DFT results

1. a Σ5(210) grain boundary in Rh with P in hole 1 and C in hole 2: PET-MAD (a learned potential) segregation energy per defect -0.775 eV, boundary energy -0.164 J/m², excess volume 1.33 Å
2. Σ9(221) grain boundary in Cu with substitutional S at the tight site: r2SCAN segregation energy per defect -0.546 eV, boundary energy 0.411 J/m², excess volume 1.05 Å, specific resistance 0.6958 fΩ m²
3. Σ7(123) grain boundary in Mo with vacancies at both the loose and tight sites: PET-MAD (a learned potential) segregation energy per defect -2.64 eV, boundary energy 1.76 J/m², excess volume 0.127 Å
4. Ru(10-14) GB with S_i at site 1: r2SCAN (relaxing) segregation energy per defect -2.70 eV, excess volume 0.565 Å, specific resistance 0.6131 fΩ m²
5. Σ3(111) boundary in copper, modeled in a 3-fold cell, with O occupying interstitial void 3 and both the roomy and the compressed host site vacant: r2SCAN (relaxing) segregation energy per defect -0.548 eV, boundary energy 0.681 J/m², excess volume 1.45 Å, specific resistance 1.893 fΩ m²
6. B-doped Mo Σ3(110) twist GB (interstitial sites 1 and 2 both occupied): r2SCAN segregation energy per defect -1.38 eV, boundary energy -1.39 J/m², excess volume 0.551 Å, specific resistance 1.154 fΩ m²
7. Cu Σ5(310) grain boundary co-doped with one O atom in each of interstitial voids 1 and 2 and one C atom in void 3: r2SCAN segregation energy per defect -0.998 eV, boundary energy -1.41 J/m², excess volume 1.60 Å
8. Σ3 (110) twist boundary in molybdenum with sulfur replacing the host atom at the compressed site: PET-MAD (a learned potential) segregation energy per defect -0.824 eV, excess volume 0.669 Å
9. Σ11(332) grain boundary in Mo with S in hole 3 and O for its roomy atom and O for its tight atom: PET-MAD (a learned potential) segregation energy per defect -2.10 eV, excess volume 1.51 Å
10. a (10-11) grain boundary in Ru with O in hole 1: PET-MAD (a learned potential) segregation energy per defect -1.12 eV, excess volume 0.573 Å
11. Σ11(113) grain boundary in Mo (second structure) with C at interstitial site 1: PET-MAD (a learned potential) segregation energy per defect -1.76 eV, boundary energy 1.52 J/m², excess volume 0.206 Å
12. Σ27(115) rhodium grain boundary with hydrogen segregated to interstitial position 2 and phosphorus to the tight substitutional position: r2SCAN (on a learned potential's structure, mesh ang: 32) segregation energy per defect -0.392 eV